Calculated properties

MgTe (P6<sub>3</sub>/m); r²SCAN+rVV10; mean atoms-in-molecules (AIM) basin volume for Mg 7.7 Å³; mean atoms-in-molecules (AIM) basin volume for Te 61.8 Å³
CdTcCl<sub>6</sub> (P-31m); r²SCAN+rVV10; mean atoms-in-molecules (AIM) basin volume for Cd 16.5 Å³; mean atoms-in-molecules (AIM) basin volume for Tc 12.3 Å³; mean atoms-in-molecules (AIM) basin volume for Cl 29.6 Å³
ZrTi<sub>2</sub>NiPd<sub>3</sub>As<sub>4</sub> (Pm); r2SCAN; mean atoms-in-molecules (AIM) basin volume for Zr 13.5 Å³; mean atoms-in-molecules (AIM) basin volume for Ti 10.7 Å³; mean atoms-in-molecules (AIM) basin volume for Ni 13.2 Å³; mean atoms-in-molecules (AIM) basin volume for Pd 18.0 Å³; mean atoms-in-molecules (AIM) basin volume for As 20.3 Å³
Ba<sub>2</sub>As<sub>6</sub>O<sub>11</sub> (P-1); r2SCAN; mean atoms-in-molecules (AIM) basin volume for Ba 24.3 Å³; mean atoms-in-molecules (AIM) basin volume for As 17.9 Å³; mean atoms-in-molecules (AIM) basin volume for O 15.0 Å³